Computed values

V2CoOs (space group P4/mmm), partner: MgO(001) / r2SCAN+rVV10 / work of adhesion to the MgO(001) surface from r2SCAN with the rVV10 van der Waals correction 2.45 J/m² / Wad/W_coh with MgO(001) (r²SCAN+rVV10) 0.39